First-principles data

HSE03 gives an ultrathin sheet of MnSb2F12 (uniaxial ΔL/L0 = +1.5% along the in-plane direction orthogonal to a shortest lattice vector) an ionization energy of 9.9 eV.
DFT (PBEsol) gives an ultrathin sheet of Ge4SeS7 (remark: doubtful) an ionization energy of 6.1 eV.
DFT (PBE) gives a sheet of Ge2PBr (+2.4% uniaxial strain along a shortest lattice vector, other dimensions held) an ionization energy of 5.5 eV.
DFT (PBEsol) gives an ultrathin sheet of CrMoO6 (remark: doubtful) an ionization energy of 8.6 eV.
DFT-LDA predicts that an ultrathin sheet of lead telluride has an ionization energy of 4.6 eV.
SCAN gives an ultrathin sheet of SnSSe (remark: doubtful) an ionization energy of 6.7 eV.
DFT (PBE) gives an ultrathin sheet of molybdenum trioxide (biaxially strained in plane by +2%) an ionization energy of 8.6 eV.
DFT (PBE) predicts that an ultrathin sheet of indium monosulfide (using the InSe cell parameters) has an ionization energy of 6.1 eV.
DFT (PBE) gives an ultrathin sheet of SnGeBi4Te8 (-1% uniaxial strain along the shortest lattice vector) an ionization energy of 4.0 eV.
DFT (PBE) predicts that an ultrathin sheet of phosphorus triiodide has an ionization energy of 6.0 eV.
PBEsol+SOC gives an ultrathin sheet of tungsten diselenide an ionization energy of 4.9 eV.
RPBE gives an ultrathin sheet of Mo2SeTe3 (remark: doubtful) an ionization energy of 4.7 eV.